{"formula": "thermal ALD of Al3Ti on Al-terminated Al3Ti(110) from Ti(CH3)2Cp2, then Al(CH3)2Cl, then H2", "case": "doses: 10 Pa for 2 s then 100 Pa for 10 s then 100 Pa for 10 s, with 5 s purges", "xc": "a mean-field microkinetic model on rev-vdW-DF2 (worse than guessing on published processes)", "remark": "this model missed its lab check; the model has no sink for the precursor's carbon, so any that stays limits growth; saturation is unsure, as dense layers rebuild the surface; no growth of Al3Ti, with solid C favoured; that may be false, as this functional puts deposition too far uphill; the co-reactant alone keeps depositing its own metal", "net Al GPC at 300 °C [atoms/nm²]": 0.00, "net Ti GPC at 300 °C [atoms/nm²]": 0.00}